Formula & Space group & Functional & Calculated difference between the minimum direct gap and the fundamental gap in mTASK [eV] \\
\hline
Ba$_2$MoO$_5$ (barium molybdenum oxide) & P4mm & mTASK & 0.10 \\